DFT results

We ran optB88-vdW//rev-vdW-DF2 on *N2H4 → *NH2NH + *H on Mo(321) predosed with chlorine to 7.2 atoms nm⁻² (1.11 nm² of surface per periodic cell) (remark: the same calculation in rev-vdW-DF2 missed its lab check on clean surfaces' barriers; any barrier to entering the layer is left out) and found that its energy of the transition state relative to the gas-phase reactant is -1.04 eV.
We ran RPBE//rev-vdW-DF2 on the reaction NH3* → NH2* + H* on Ru(0001) precovered with 1.3 cod per nm² (1.59 nm² cell, cod: 1,5-cyclooctadiene) (remark: any barrier to entering the layer is left out) and found that its energy of the transition state relative to the gas-phase reactant is 0.90 eV.
We ran optB88-vdW//rev-vdW-DF2 on the reaction Ti(N(CH3)2)2Cl2* → Ti(N(CH3)2)2Cl* + Cl* on Si-terminated C54-TiSi2(111) precovered with 8.8 Cl per nm² (1.36 nm² cell) (remark: the same calculation in rev-vdW-DF2 missed its lab check on clean surfaces' barriers; the barrier may be too high, as the path starts above the reactants' lowest state; the saddle has no imaginary mode on a rigid slab; the surface itself rearranges; counts from the reactant's rearranged layer; the top may be too high, as its layer is in a higher form than the reactant's; the search may have missed a lower arrangement of the layer; may include a further rebuilding of the surface) and found that its energy of the transition state relative to the gas-phase reactant is 1.07 eV.
We ran r2SCAN+rVV10//rev-vdW-DF2 on the reaction (CH3)2NNH2* → N(CH3)2* + NH2* on Rh(111) precovered with 1.9 (Cp) per nm² (1.57 nm² cell) (remark: the same calculation in rev-vdW-DF2 missed its lab check on clean surfaces' barriers; any barrier to entering the layer is left out; the slab's lower magnetic state isn't used) and found that its energy of the transition state relative to the gas-phase reactant is -1.12 eV.